Task: estimate the r2SCAN+rVV10 result for a surface Ge atom (bonded to 3 Ge, and to Zr of the adsorbate; 0.4 Å below the adsorbate-free surface's top heavy atom) beside the adsorbed product of the step ZrCp(NMe2)3 → Zr(C5H5)(NMe2)2* + NMe2* on pristine p(2×2)-reconstructed Ge(100) with buckled dimers (areal coverage of 0.78 per square nanometer) (remark: the product may have lower forms).
Answer: min. Ge-Ge bond distance 2.46 angstrom, longest Ge–Ge bond length 2.50 angstrom and length of the Ge-Zr bond to the adsorbed species 2.71 angstrom